Computed values

Calculations on the reaction AlH3(N(CH3)3)* → AlH2(N(CH3)3)* + H* on Ru(0001) precovered with 11.8 F per nm² (1.02 nm² cell) with optB88-vdW//rev-vdW-DF2 (remark: the same calculation in rev-vdW-DF2 missed its lab check on clean surfaces' barriers; the saddle has no imaginary mode on a rigid slab; any barrier to entering the layer is left out; the saddle is mainly another motion than the bond's breaking) yield an energy of the transition state relative to the gas-phase reactant of -4.19 eV.
Calculations on the step CH3OH* → CH3* + OH* on the (110) surface of molybdenum precovered with 2.3 (Cp) per nm² (surface cell area 1.75 nm²) with optB88-vdW//rev-vdW-DF2 (remark: the same calculation in rev-vdW-DF2 missed its lab check on clean surfaces' barriers; any barrier to entering the layer is left out) yield an energy of the transition state relative to the gas-phase reactant of 0.12 eV.